DFT results

MACE-MPA-0 (machine-learned potential) run on 2H-CuYO2, (0001) biaxial strain, ε = +1% finished: volume = 16.1 Å³ per atom
LDA+U run on MoSrS4 [#88] finished: calculated band gap = 0.70 eV
HSE06 run on Hg3CdSe4 [R3m], on the lattice of Hg3ZnSe4 finished: calculated band gap = 0.23 eV
revTPSS run on AlAuFeTa [#216] (remark: not the ground state) finished: magnetic moment = 0.39 μB per atom
WC run on Zn2InN [P63/mmc], on the lattice of Mg2InN finished: density of states within about 0.2 eV of the Fermi level = 0.346 states/eV per atom
TM run on Al2InPAs2 [#119] finished: volume = 23.4 Å³ per atom
PBEsol run on Au3KCs2Br6 [#12] finished: density = 3.749 g/cm³, mean distance to the nearest neighbour = 2.663 Å, lattice constant a = 9.831 Å, lattice constant b = 17.07 Å, lattice constant c = 7.982 Å, β of the conventional cell = 114.6 °
WC run on YLa2Mg [#99], (001) biaxial strain, ε = -0.8% finished: density of states within about 0.2 eV of the Fermi level = 1.328 states/eV per atom, mean Fermi velocity = 2.778 10⁵ m/s
MACE-MPA-0 (machine-learned potential) run on Sn2CdPb3Te6 [#38] finished: lowest optical phonon at the zone centre (negative if imaginary) = -37.90 cm⁻¹
HSE06 run on Pt3PdHf4Ge4 [#215] finished: density = 12.25 g/cm³, mean distance to the nearest neighbour = 2.648 Å, lattice constant a = 6.126 Å, mean distance from the Hf site to its 4 nearest neighbours = 2.652 Å
PET-OMat-S (machine-learned potential) run on MoP2 (molybdenum diphosphide) [#12], +3% (001) biaxial strain, out-of-plane dimension fixed finished: lowest optical phonon at the zone centre (negative if imaginary) = 162.6 cm⁻¹
r²SCAN+rVV10 run on MoAuLiSe4 [#82] finished: formation energy = -0.40 eV per atom
LDA run on AlAuTi [#216] finished: shear modulus (Hill average) = 61.64 GPa, Young's modulus (Hill average) = 161.3 GPa, elastic constant C11 = 199.2 GPa, elastic constant C12 = 110.6 GPa, elastic constant C44 = 76.90 GPa
r2SCAN run on Ru3Nb [#221], with the lattice vectors of NbNi3 (remark: without LO-TO splitting) finished: highest zone-center phonon = 318 cm⁻¹
TASK run on NiNbAs [#189], with the lattice vectors of MoNiAs finished: calculated band gap = 0.00 eV
BEEF-vdW run on In2NiPd [#225] finished: lowest optical phonon at the zone centre (negative if imaginary) = 91.28 cm⁻¹
SCAN run on SnPb2MgS4 [#10], +1.2% [100] uniaxial strain finished: energy relative to the unstrained cell = 0.669 meV/atom, uniaxial stress, positive in tension = 0.778 GPa
r2SCAN run on NiCu2 [I4/mmm], -2.4% uniaxial strain along [110], other dimensions held finished: lowest optical phonon at the zone centre (negative if imaginary) = 161.8 cm⁻¹
HSE06 run on Li3Cs3P2 [#166] finished: calculated band gap = 1.95 eV
HSE06 run on HgPt4Cd3 [#139] finished: bulk modulus = 155 GPa
PBEsol run on Al2CuSe4 [#111] finished: formation energy = -0.59 eV per atom
HSE06 run on La2MgSiO6 [#87] finished: calculated smallest direct gap = 5.112 eV
HSEsol run on NiFe4Cr [#216] finished: density of states within about 0.2 eV of the Fermi level = 0.225 states/eV per atom, spin polarisation near the Fermi level = 16.40 %, largest spin moment on one atom = 3.687 μB
MACE-MPA-0 (machine-learned potential) run on BaIn2 [Imma], -1.5% biaxial strain in the (001) plane finished: volume = 32.6 Å³ per atom